DFT results

DFT (LDA) gives CuSiPS in R3m, #160 (with the lattice vectors of CuSiAsS) (remark: doubtful: the gap is so narrow that the bands may be crossed or inverted) a computed min. direct gap of 0.460 eV.